| crystal | symmetry | method | mean atomic volume [Å^3/atom] |
|---|---|---|---|
| Pd4CuSn | C2/m | PET-MAD-S 1.6 (machine-learned potential) | 15.3 |
| Hf3Pb | Pm-3m | PET-OMat-S (machine-learned potential) | 22.4 |
| Hf3S4Te2 | C2/m | rVV10 | 26.8 |
| CdBe3Te4 | I-42m | PBEsol | 24.7 |
| CuAgGe2P2S2 | Pm | r2SCAN | 20.1 |
| Cu4Si2Se5S | Cm | PET-OMAD-S (machine-learned potential) | 19.6 |
| Hf4IrRh3As4 | P-43m | LDA | 17.9 |
| SrPtAs2 | Cmcm | PET-OMat-S (machine-learned potential) | 22.5 |
| SrMg2SbBi | Cm | PET-OMat-S (machine-learned potential) | 31.8 |
| Ba6HfZr3O14 | Amm2 | r2SCAN | 16.0 |
| Ag7Zn2Ga2 | Imm2 | r2SCAN | 16.7 |
| Sc2Hf2Co3 | R-3m | PBEsol | 16.5 |
| Sc3AlAs4S16 | I-4 | PBEsol | 24.2 |
| Sr4Zn2SbP3 | Cm | r2SCAN | 26.9 |
| IrRuRh3Pt2 | Cm | PET-OMAD-S (machine-learned potential) | 13.9 |
| MgAlGaGeN4 | Ima2 | LDA | 11.1 |